At the DFT-PBEsol level, In3Ga2P3Sb2 in R3m shows a formation energy from the elements of -0.1 eV per atom.